Simulation summary

| crystal | space group | case | theory | remark | result | measured |
|---|---|---|---|---|---|---|
| 1T-SnSe2 | P-3m1 | - | HSE06@PBE | - | calculated min. direct gap 1.449 eV | smallest direct gap = 1.62 eV (CdI2 type (C6), direct transition, optical absorption) |
| CdNiSe2 | R3m | (11-20) surface, 6.1 Å film | PBEsol | doubtful: it includes the strain energy of another functional's geometry | E_surf 0.4 J m-2 | - |
| ThPdSn | F4̄3m | - | TPSS | doubtful: it includes the strain energy of another functional's geometry | ΔE_f -0.9 eV/atom | - |
| Hf₂GeSiO₈ | I4̄ | neutral V_Hf defect (site 2 of 2), 24-atom supercell | PBE | - | mean radial displacement of the defect's first coordination shell (positive outward) 0.202 Å; maximum host-atom displacement 0.458 Å | - |
| Ta₃Nb₃As₂P₄ | Cm | - | PET-OMat-S (machine-learned potential) | - | ΔE_f -0.8 eV/atom | - |
| Re | P63/mmc | (10-10) surface, 9.6 Å film | EAM (force field) | - | E_surf 2.4 J m-2 | - |
| ordered PtCd₀.₅Zn₀.₅ | P4/mmm | (110) facet, d_slab = 6.1 Å | LDA | - | E_surf 2.0 J m-2 | - |
| CdZnSSe | P3m1 | (112̄0) facet, d_slab = 4.1 Å | revPBE | - | valence band maximum below the vacuum level 6.0 eV | - |
| Ni3Sn-type Mg₀.₇₅Cd₀.₂₅ | - | (101̄1) facet, d_slab = 11.0 Å | LDA (VWN) | doubtful: it includes the strain energy of another functional's geometry | E_surf 0.9 J m-2 | - |
| Pb₄GeSeTe₄ | R3m | (112̄0) facet, d_slab = 8.8 Å | PBEsol | - | mean nearest-neighbor separation 2.902 Å; height difference between the highest and lowest nuclei in the film 7.173 Å; shortest interatomic contact 2.522 Å | - |
| NbMo₂ReS₈ | Pm | isolated sheet, 2-layer slab | HSE06@PBE | - | calculated min. direct gap 1.569 eV | - |
| TaSiC₂ | P6₃mc | neutral Si_Ta defect, 32 atoms per supercell, pure elements as reference | PBEsol | - | formation energy E_f -0.1 eV | - |
| WC-type NbN | P-6m2 | (11-20) surface, 10.2 Å film | LDA | - | mean nearest-neighbor separation 2.142 Å; height difference between the highest and lowest nuclei in the film 8.575 Å; shortest interatomic contact 2.034 Å | - |
| NaLiNb₂O₆ | R3m | - | LDA | doubtful: it includes the strain energy of another functional's geometry | formation energy referenced to the R3m phases of NaNbO₃ and LiNbO₃ 1.041 meV/atom | - |
| WMoS3Te | P3m1 | Ga substituting for W (next to 3 S and 3 Te), 1 in 6 | PBE+D3(BJ) | - | energy of substitution 2.9 eV | - |
| ordered In₀.₂₅Ga₀.₇₅Se | P3m1 | Zn_In defect, on 1 of 4 sublattice sites | HSE06+D3(BJ) | - | calculated largest eigenvalue gap in the neighborhood of the Fermi level 1.020 eV; calculated energy gap between occupied and unoccupied states 0.000 eV | - |
| omega-Zr | - | (0001) facet, d_slab = 14.5 Å | r2SCAN | - | density of states N(E) averaged over approximately E_F ± 0.2 eV 1.097 states/eV per atom | - |
| Cd3Se2Te | P3m1 | (11-20) surface, 4.5 Å film | HSE06@PBE | - | valence band maximum below the vacuum level 6.2 eV | - |
| rock-salt InN | Fm3̄m | - | optB88-vdW | - | density of states N(E) averaged over approximately E_F ± 0.2 eV 0.158 states/eV per atom; mean Fermi velocity ⟨v_F⟩ 2.705 10⁵ m/s | - |
| α-quartz BeF₂ | - | (0001) facet, d_slab = 12.2 Å | PET-OMat-S (machine-learned potential) | - | E_surf 0.8 J m-2 | - |
| NaCuO₂ | C2/m | (100) facet, d_slab = 8.6 Å | PBE | - | electron affinity χ 5.1 eV | - |
| Mg₂Co | P6₂22 | - | MACE-MPA-0 (machine-learned potential) | - | polycrystalline shear modulus in the Voigt-Reuss-Hill approximation 24.22 GPa; VRH-averaged elastic modulus E 64.58 GPa; C11 106.2 GPa; C12 51.20 GPa; C13 37.61 GPa; C33 116.0 GPa | - |
| Mg₂ZnO₃ | - | (001) thin film, parent-cubic {110} orientation, thickness of about 9 Å, with replacement of the outermost magnesium by copper | LDA | - | density of states N(E) averaged over approximately E_F ± 0.2 eV 0.656 states/eV per atom | - |
| erlichmanite (OsS₂) | - | (001) facet, d_slab = 8.4 Å | PBEsol | - | valence band maximum below the vacuum level 4.9 eV | - |